Calculated properties

formula & space group & system & method & remark & ΔHf [eV/atom] & observed \\
\hline
V6RuCo & Pm-3, #200 & - & PBEsol & - & -0.23 & - \\
LuFeSi & P-62m, #189 & - & r²SCAN & doubtful & -0.54 & - \\
Ti6CSe2 & C2/m, #12 & - & SevenNet-l3i5 (machine-learned potential) & - & -0.85 & - \\
Cu2ZrSe2Te & Imm2, #44 & - & PET-MAD-S 1.6 (machine-learned potential) & - & -0.61 & - \\
SnZnSeTe & P21/m & - & PET-MAD-S 1.6 (machine-learned potential) & doubtful: it includes the strain energy of another functional's geometry & -0.44 & - \\
Co4CuRhAl2 & Cmmm, #65 & - & PET-OMat-S (machine-learned potential) & - & -0.21 & - \\
Ir3CuAl4 & I4/mmm & I4/mmm order with 50% unlike pairs & SevenNet-0 (machine-learned potential) & - & -0.80 & - \\
InScPt2Ga2 & P-3m1, #164 & - & HSE06 & doubtful: it includes the strain energy of another functional's geometry & -0.86 & - \\
Bi2GeTe4 & I-4m2, #119 & - & PET-MAD-S 1.6 (machine-learned potential) & - & -0.07 & Bi2GeTe4 (R-3m): formation enthalpy -114 kJ/mol \\
Au3Cu2 & P-3m1, #164 & - & r²SCAN & - & 0.02 & - \\
CaBiAsO6 & P312, #149 & - & revTPSS & - & -1.55 & - \\
Co5Pd3 & R3m, #160 & - & PET-OMat-S (machine-learned potential) & - & 0.08 & - \\
FePt4Zn & P4/mmm, #123 & - & r²SCAN & - & -0.37 & - \\
AlB2N2As & P3m1, #156 & - & RPA@r²SCAN & - & -0.44 & - \\
InPt5Pd2 & I4/mmm, #139 & - & LDA+SOC & - & -0.18 & - \\
RuCo3Al4 & P4/mmm & - & r²SCAN & - & -0.60 & - \\
TaW4CrN6 & P-6m2, #187 & - & r²SCAN & - & -0.44 & - \\
Mg2Zn3S2Te3 & R3m, #160 & - & r²SCAN & - & -0.88 & - \\
Zn2LaBiO6 & R-3, #148 & - & r²SCAN & - & -1.94 & - \\
GaGeSb & P-3m1, #164 & - & PBEsol & - & -0.02 & - \\
NiCu5 & P2/m, #10 & - & TM & doubtful: it includes the strain energy of another functional's geometry & 0.00 & - \\
PdAgZnGa & F-43m & - & r²SCAN+SOC & - & -0.28 & - \\
Sc4FeZn3 & P4/mmm, #123 & - & MS1 & - & -0.35 & - \\
SrPt2Zn3 & Cmcm, #63 & - & PET-OMat-S (machine-learned potential) & - & -0.62 & - \\
V2NbB4 & Immm & - & PET-OMat-S (machine-learned potential) & - & -0.78 & - \\
Sc2Rh4TlAl & P4/mmm & - & PBEsol+SOC & doubtful: it includes the strain energy of another functional's geometry & -0.83 & - \\
Ta2Pt & I4/mmm, #139 & - & r²SCAN & - & -0.46 & - \\
CuPTe3 & P42/mnm, #136 & - & MACE-MPA-0 (machine-learned potential) & - & 0.04 & - \\
La3Mg5ScGa6 & F222 & - & r²SCAN & doubtful: it includes the strain energy of another functional's geometry & -0.53 & - \\
CuSiS2Se & C2/m, #12 & - & LDA & doubtful: it includes the strain energy of another functional's geometry & -0.41 & - \\
Pt5Sn2 & P4/mmm, #123 & - & r²SCAN & - & -0.39 & - \\
Zr4TiAl3 & Fmmm, #69 & - & optB88-vdW & doubtful: it includes the strain energy of another functional's geometry & -0.33 & - \\